Task: estimate the DFT (r2SCAN) result for an O atom (bonded to 2 In, 1 Ga and 1 Zn; 3.58 Å from the defect) at interstitial H (charge -1; as a hydroxyl; nearest metals Ga at 2.2 Å, In at 2.5 Å, Zn at 2.6 Å, Ga at 2.7 Å and Ga at 2.8 Å) in amorphous InGaZnO4 quenched at 3 K/ps (remark: such values missed their lab check; a learned potential made the glass; it may ionize in a larger cell; metals trap two of the electrons, and in HSE06 such forms are almost never as stable as charge +1; includes a lasting rearrangement of the glass).
Answer: NQCC C_Q for ¹⁷O 4.41 MHz and electric-field-gradient (EFG) asymmetry η 0.07